BaRuPtO6 in P-31c; TM; magnetic moment: 0.22 μB/atom
Ag2Au6Mn in C2/m, (100) biaxial strain, ε = +2.4%; DFT-LDA; density of states within about 0.2 eV of the Fermi level: 0.338 states/eV per atom; spin polarisation near the Fermi level: -11.47 %; largest spin moment on one atom: 3.908 μB